DFT results

According to r²SCAN, In3GaAsSb3 in R3m has a unit cell dimension a of 4.486 angstrom and a c lattice constant of 44.00 angstrom.